Simulation summary

formula & symmetry & case & method & remark & result \\
\hline
silver thioarsenate (Ag$_3$AsS$_4$) & No. 31 & (0 1 0) face, top layer 2 S, then 2 Ag, from the bulk band edges & r²SCAN & - & electron affinity 5.0 eV \\
Cs$_2$HgO$_2$(0 0 1) surface & No. 139 & top layer Cs, then O, from the bulk band edges & HSE06 & - & electron affinity 0.1 eV \\
C & Fd-3m & vacancy of C next to interstitial H & HSE06 & v_C–H_i(-3) may not be converged & net spin moment (charge -3) 0 μB \\
wurtzite AlN & P63mc & B on Al's site next to Zr on Al's site & HSE06 & some electrons of B_Al–Zr_Al(-2) may be the host's own; shallow levels aren't counted & lowest stable charge -2 e \\
Zr$_2$Pd$_2$GaBi(1 1 0) surface & No. 122 & top layer Zr$_2$Pd$_2$GaBi, then Zr$_2$Pd$_2$GaBi, from the bulk band edges & r²SCAN & - & ionization potential 4.2 eV \\
ordered Hg$_{0.5}$Zn$_{0.5}$S & No. 8 & S-on-Hg antisite (S$_{Hg}$), on the 2a site, fractional coordinates 0, 0, 0 & r2SCAN with HSE06 band edges & further charges may be stable & unpaired electrons (charge +2) 0.00; unpaired electrons (charge +1) 1; unpaired electrons (charge 0) 0.00 \\
Ca$_5$Si$_2$N$_6$ & No. 12 & La-for-Ca substitution (La$_{Ca}$), at (0, 0.19, 0), Wyckoff 4g, synthesis conditions most conducive to this defect & r2SCAN with HSE06 band edges & further charges may be stable & formation energy with Fermi level in mid gap -0.07 eV \\
beta-silicon nitride & No. 176 & interstitial Zn (Zn$_{i}$) & r2SCAN with HSE06 band edges & - & transition level above valence band (+2/+1) 2.44 eV; transition level below conduction band (+2/+1) 3.32 eV; transition level above valence band (+1/0) 3.04 eV; transition level below conduction band (+1/0) 2.73 eV; transition level above valence band (0/-2) 5.49 eV; transition level below conduction band (0/-2) 0.28 eV \\
orthorhombic GeS & Pnma & O on S's site & r2SCAN+rVV10 with HSE06 band edges & - & transition level above valence band (0/-2) 1.60 eV; transition level below conduction band (0/-2) 0.09 eV \\
La$_4$Sb$_3$(1 0 0) surface & No. 220 & top layer a half-occupied layer of Sb, then 2 La & r2SCAN+rVV10 & - & work function 3.0 eV \\
ordered Hf$_{0.5}$Zr$_{0.5}$O$_2$ & No. 7 & Sr–vacancy complex (Sr$_{Hf}$–Va$_{O}$), compositionally ordered alloy & PBE0 & - & binding energy (positive if they attract) (Sr_Hf(-2) + v_O(+2) → Sr_Hf–v_O(0)) 1.79 eV; binding energy (positive if they attract) (Sr_Hf(-2) + v_O(+1) → Sr_Hf–v_O(-1)) 1.30 eV; binding energy (positive if they attract) (Sr_Hf(-2) + v_O(0) → Sr_Hf–v_O(-2)) 0.35 eV; binding energy (positive if they attract) (Sr_Hf(-2) + v_O(-2) → Sr_Hf–v_O(-4)) -0.02 eV \\
Ni$_7$PdSi$_8$ & No. 2 & neutral vacant Ni site (Va$_{Ni}$), 2i site at (0.47, 0.16, 0.62), Ni-rich conditions & r²SCAN & - & unrelaxed formation energy 2.33 eV; change of net moment 0.0 μB \\